DFT results

## niobium nitride (Fm-3m, #225), uniaxial tension along [111] superimposed on a constant hydrostatic pressure of 4 GPa, other stress components relaxed, stress and strain relative to the hydrostatic state
r2SCAN results
remark: in r2SCAN the structure is unstable, or nearly so, even before it's strained
ΔH at tensile strain ε = 15%: 125.5 meV atom⁻¹
ΔH at tensile strain ε = 17.5%: 168.8 meV atom⁻¹
ΔH at tensile strain ε = 20%: 222.9 meV atom⁻¹
ΔH at tensile strain ε = 22.5%: 288.5 meV atom⁻¹
ΔH at tensile strain ε = 25%: 365.9 meV atom⁻¹
ΔH at tensile strain ε = 27.5%: 454.7 meV atom⁻¹

## zinc oxide (P6_3mc, #186), WZ structure, constant hydrostatic P = 8 GPa, (0001)[1-100] shear loading, other σ_ij relaxed, stress and strain referenced to the unsheared crystal at P
r2SCAN results
enthalpy change on shearing to 1.4% strain at constant pressure: 0.2 meV atom⁻¹
enthalpy change on shearing to 3.5% strain at constant pressure: 1.4 meV atom⁻¹
enthalpy change on shearing to 7% strain at constant pressure: 5.5 meV atom⁻¹
enthalpy change on shearing to 10.5% strain at constant pressure: 12.1 meV atom⁻¹
enthalpy change on shearing to 14% strain at constant pressure: 21.1 meV atom⁻¹
enthalpy change on shearing to 17.5% strain at constant pressure: 32.3 meV atom⁻¹